Na2LaTcN4 (Pmn21) by HSE06 hybrid DFT → computed Eg (direct) 3.09 eV, computed E_gap with SO coupling 3.03 eV
GdSbAt6 (C2) by r2SCAN+rVV10 → Vzz at the Gd nucleus 0.52 ×10²¹ V/m², gadolinium electric field gradient (EFG) asymmetry parameter 0.37, Gd quadrupolar coupling constant CQ (absolute value) 16.1 MHz, max. NQR freq. (Gd) 8.22 MHz, Vzz at the Sb nucleus -1.54 ×10²¹ V/m², antimony electric field gradient (EFG) asymmetry parameter 0.37
K4CaPu3O12 (Im-3m) by r2SCAN+U → average volume per atom 15.4 Å^3/atom
Ba2Fe2O5 (C2/c) by r2SCAN+U → mean Ba Bader volume 24.0 Å3, mean Fe Bader volume 9.6 Å3, mean O Bader volume 15.7 Å3